First-principles data

ordered In$_{0.875}$Al$_{0.125}$As (space group Amm2, no. 38) by r2SCAN => density 5.360 g/cm3, average distance from each atom to its closest neighbor 2.583 Å, a-axis lattice constant 8.563 Å, b-axis lattice constant 8.563 Å, c lattice constant 12.08 Å, mean bond length between the As site and its 4 nearest neighbours 2.621 Å
TiSHI (space group R3m, no. 160) by HSE06+D3 => density 5.050 g/cm3, average distance from each atom to its closest neighbor 2.290 Å, a-axis lattice constant 3.427 Å, c lattice constant 20.16 Å, mean bond length between the I site and its 6 nearest neighbours 2.786 Å
cabriite (Pd$_2$CuSn), under 4 GPa by r2SCAN => density 10.91 g/cm3, average distance from each atom to its closest neighbor 2.722 Å, shortest Pd–X distance (X any atom) 2.650 Å [observed: Pd2CuSn (cabriite, Pmmm) at ambient pressure: density 11.1 g/cm³]
lime (CaO), -2.4% isotropic strain within the (110) plane by HSE06 => density 3.490 g/cm3, average distance from each atom to its closest neighbor 2.341 Å, shortest center-to-vertex distance in the O coordination polyhedron 2.341 Å, longest center-to-vertex distance in the O coordination polyhedron 2.388 Å, out-of-plane strain ε$_⊥$ for the (110) orientation 1.431 % [observed: unstrained CaO (Fm-3m): density 3.35 g/cm³ (theoretical (fully dense))]
Ta$_2$C (space group Pnma, no. 62) by PBEsol => density 15.21 g/cm3, average distance from each atom to its closest neighbor 2.165 Å, a-axis lattice constant 10.85 Å, b-axis lattice constant 3.059 Å, c lattice constant 4.921 Å, mean bond length between the Ta site and its 3 nearest neighbours 2.177 Å [observed: Ta2C (P-3m1): density 15.1 g/cm³ (298 K)]
GaAlN2 (space group C2/m) by r2SCAN => density 5.862 g/cm3, average distance from each atom to its closest neighbor 2.051 Å, a-axis lattice constant 9.693 Å, b-axis lattice constant 2.921 Å, c lattice constant 5.067 Å, conventional-cell β 100.0 degrees
Co$_6$PdFe (space group Pmm2, no. 25) by PBEsol => density 9.655 g/cm3, average distance from each atom to its closest neighbor 2.439 Å, a-axis lattice constant 2.524 Å, b-axis lattice constant 8.093 Å, c lattice constant 4.343 Å, mean bond length between the Fe site and its 12 nearest neighbours 2.530 Å
InTlF$_6$ (space group P3, no. 143) by HSE06 => density 5.394 g/cm3, average distance from each atom to its closest neighbor 2.102 Å, a-axis lattice constant 5.584 Å, c lattice constant 14.82 Å